The (11-20) facet of FrRhF6 (space group No. 148) (8.0 Å film) was studied in DFT (r2SCAN), where its mean nearest-neighbour (NN) spacing equals 2.023 angstrom, its geometric slab thickness excluding atomic radii equals 6.924 angstrom and its closest atom–atom distance equals 1.848 angstrom.
The (001) facet of Pd3Au8 (space group No. 12) (9.9 Å film) was studied in DFT (r2SCAN), where its mean nearest-neighbour (NN) spacing equals 2.793 angstrom, its geometric slab thickness excluding atomic radii equals 8.856 angstrom and its closest atom–atom distance equals 2.775 angstrom.
Se substituting for N (next to 1 P) in Zn2PN3 (space group Cmc21) (1 in 18) was studied in hybrid DFT (HSE06), where its a-axis length equals 9.516 angstrom, its unit cell dimension b equals 5.521 angstrom, its cell parameter along the c axis equals 5.012 angstrom, its mean distance between the dopant and the closest atom equals 2.320 angstrom and its ΔV/V (per-atom volumes) equals 4.702 %.
Within vdW-DF2, CoNi2Zn (space group R-3m) is found to have a density of states N(E) averaged over approximately EF ± 0.2 eV of 1.035 states/eV per atom, a ⟨vF⟩ of 2.970 10⁵ m/s, a degree of spin polarisation around EF of -52.00 % and a largest local spin magnetic moment μ_spin of 1.505 μ_B.
The (100) surface of NbRhNi (space group Amm2) (9.6 Å film) was studied in r²SCAN+rVV10, where its theoretical Eg equals 0.00 eV.
stannite-type Cu2ZnGeTe4 was studied in PBE0 (remark: doubtful), where its theoretical largest eigenvalue gap in the neighborhood of the Fermi level equals 1.169 eV.
Within PBEsol+DMFT, Ca2MnPd3As4 (space group No. 115) is found to have a largest long-lived d-shell local moment in the paramagnetic state of 3.658 μ_B and a largest unscreened (instantaneous) d-shell local moment of 3.793 μ_B.
Within hybrid DFT (HSE06), the point defect Al_{Mg} (site 1 of 3) in Mg3CdZn2S6 (space group No. 8) (1 in 9) (remark: doubtful: it includes the strain energy of another functional's geometry) is found to have a substitutional energy of 2.46 eV.
Within DFT (r2SCAN), the point defect Si_{Ga} (site 2 of 5) in InGa5N5As (space group No. 8) (1 in 15) is found to have a density of states N(E) averaged over approximately EF ± 0.4 eV of 0.066 states/eV per atom.
The (010) facet of Fe5NiAl6 (space group No. 65) (6.0 Å film) was studied in PBEsol+SOC, where its net spin moment equals 0.68 μB per atom.
Within HSE06+D3(BJ), In2Te5(II) is found to have a theoretical min. direct gap of 1.300 eV.
Within SOGGA11, the point defect Ir_{Ge}[0] in CuIrGeS4 (space group No. 74) (28-atom cell) (remark: doubtful) is found to have a total magnetic moment per cell of 0.000 μ_B and a largest local spin magnetic moment μ_spin of 0.000 μ_B.
Na substituting for Ge in Hf3Ge2 (space group P4/mbm) (1 in 12) was studied in hybrid DFT (HSE06), where its substitutional energy equals 4.99 eV.
The (110) surface of TaW (space group Fd-3m) (6.8 Å film) was studied in EAM (force field), where its E_surf equals 2.29 J m⁻².
Within HISS, the point defect N_{O} in Cs2IrOCl5 (space group No. 63) (1 in 4) (remark: doubtful) is found to have a theoretical largest eigenvalue gap in the neighborhood of the Fermi level of 2.838 eV.
Within r²SCANh, the point defect S_{O} (3-fold site) in ordered Mg1.5Zn0.5SiO4 (space group No. 166) (1 in 16) is found to have a theoretical largest eigenvalue gap in the neighborhood of the Fermi level of 3.568 eV and a theoretical E_LUMO − E_HOMO of 3.568 eV.